compound	space group	case	functional	remark	result
the gas-phase dissociation FeH(CO)2⁺ → Fe(CO)2 + H⁺	-	-	ωB97M-V//ωB97X-D3(BJ)	not checked against measurements; the double hybrid and the other functionals disagree; a ground state's spin is unsure; a structure keeps a stray imaginary mode	energy change on dissociation at 0 K 8.61 eV
clean RuAl(110) slab	-	Ru atom (bonded to 6 C, and to Al of the surface) of intact adsorbed (benzene)(1,3-cyclohexadiene)ruthenium, coverage 1.00 per nm²	RPBE ΔSCF on r2SCAN+rVV10 geometries	its lab check passed, but had no case like this; partly dissociated, with a bond stretched by over 18%; at best metastable, as a reacted form is lower; less sure for a transition metal in a compound	Ru 3d5/2 CLS relative to the substrate component 1.35 eV
θ-CuGa$_{2}$	-	-	DFT-PBEsol	not checked against measurements	total Fermi surface area, summed over both spins 31.7 Å⁻²; average Fermi velocity 12.3 ×10⁵ m/s; N(E$_{F}$) 0.249 states/(eV atom)
TiAl$_{3}$ (titanium trialuminide)	I4/mmm, no. 139	Zr diffusion via vacancies, on Al's site, paired with a vacancy of Al	DFT-r2SCAN	not checked against measurements; the host rearranges differently round the pair and the lone vacancy	solute–vacancy binding enthalpy at 0 K (positive when the pair is bound) 0.78 eV
hydroxylated α-Al$_{2}$O$_{3}$(0001) surface with 15.3 bridging OH groups per nm²	-	O atom (in a molecule with no bond to the surface; bonded to H and C; accepting 2 H bonds from O, donating an H bond to O) of intact adsorbed iPrOH, coverage 0.73 per nm²	HSE06 ΔSCF on r2SCAN+rVV10 geometries	not checked against measurements	core-level O 1s binding-energy shift (relative to O bonded to H and C in gaseous iPrOH) -1.97 eV
antipolar Pbca phase of Hf$_{0.5}$Zr$_{0.5}$O$_{2}$ with 6.25% of the cations replaced by La, another 6.25% by Al and 3.12% of the O atoms removed for charge compensation	-	stress-free, one quasi-random Hf14Zr14La2Al2O62 cell	r2SCAN+rVV10	-	effective CN of Al 5.3; average bond distance of Al to its bonded neighbors 1.933 Å; effective CN of O 3.3; average bond distance of O to its bonded neighbors 2.123 Å
4H-silicon carbide	-	substitutional O impurity at the C site, on the quasi-cubic site of C, net spin 1 μB at charge +1 and 0 μB at charge 0, in a metastable form at charge +1	DFT-HSE06	such values missed their lab check	emission bandwidth at 0 K for hole capture by a center of charge 0 0.52 eV
bare (010) surface of β-Ga$_{2}$O$_{3}$	-	reaction Ga(CF3COO)3* + 3 H* (on O) → Ga vacancy holding 3 H + Ga(CF3COO)3(g) at a top Ga atom (originally bonded to 3 O), 1.37 nm² cell	ωB97M-V//r2SCAN+rVV10	not checked against measurements; a state may be metastable; crowded by its periodic images; the surface is metastable, as it has a lower form	desorption energy of the volatile etch product 5.46 eV
wz-AlN:Mg,Hf with 16.7% Mg and 16.7% Hf as percentages of all cation sites	-	(0001) film at +1% biaxial strain, one quasi-random Al32Mg8Hf8N48 cell	DFT-r2SCAN	the same calculation in HSE06 missed its lab check	computed E$_{gap}$ (counting any defect levels) 2.61 eV
O-segregated Rh(111)/TiN(001) coincidence interface	-	one solute atom per 1.00 nm², matched at 16:11 surface cells, rotated by 4.3°, TiN strained by 2.4% and -0.8%	DFT-r2SCAN	not checked against measurements; an idealized interface, with no sites tried inside the TiN; the host has moments that may be an artifact	E$_{seg}$^FS, interstitial solute from bulk Rh to the TiN fracture surface (negative = bound) -4.16 eV
alpha-ThSi2-type lanthanum disilicide	-	-	RPBE + Boltzmann transport	the same calculation in r2SCAN missed its lab check	electron mean free path in the a direction at 295 K, as the ρλ product over the electron-phonon resistivity 5.35 nm; c-axis electron mean free path at 295 K, ρλ/ρ$_{ph}$ 5.40 nm; current-weighted electron mean free path along the a axis at 295 K 5.97 nm; current-weighted electron mean free path along the c axis at 295 K 5.91 nm
ZnMe2 adsorbed on Si(100)-(2×1), with one Cl on each dimer atom	-	coverage 0.85 per nm², reacted: split into ZnCH3Cl (with Cl from the surface, unbound) and CH3 (on Si), 1 Zn-C bond opened	r2SCAN+rVV10	not checked against measurements; other products may be lower	reactive chemisorption energy, gas-phase reference (negative = exothermic) -1.16 eV